rhombohedral CaYS₂ (#166)
functional: GGA-PBEsol
heat of formation: -2.18 eV atom⁻¹

orthorhombic SrYAgSe₃ (#63)
functional: MACE-MPA-0 (machine-learned potential)
heat of formation: -1.52 eV atom⁻¹

LiCdSBr (P3m1)
functional: MN12-SX
calculated direct gap E_g,dir: 2.766 eV

trigonal CaRhO₆Cl (#149)
functional: r²SCAN
ρ_calc: 4.370 g/cm^3
mean nearest-neighbour (NN) spacing: 1.838 Å
length of lattice vector a: 4.919 Å
cell length c: 4.977 Å
average distance from the Cl site to its 6 nearest neighbors: 1.747 Å

tetragonal MgScNO (#123)
functional: HISS
V/N: 10.4 Å³ per atom

monoclinic K₃NaS₄O₁₀ (#6)
functional: GGA-PBEsol
highest Γ-point phonon frequency of the simulation cell: 1156 cm^-1

VZn3Ga3 (R-3m)
functional: HSE
calculated band gap: 0.00 eV

cubic FeRhCoSi (#216)
functional: MACE-MPA-0 (machine-learned potential)
remark: without LO-TO splitting
highest phonon wavenumber at q = 0 (without LO–TO splitting): 276 cm^-1